Computed values

Lu$_{2}$HfIr$_{3}$Co$_{3}$In$_{3}$ (Imm2, #44) by GGA-PBEsol (remark: not the ground state) → magnetization M 0.10 μB per atom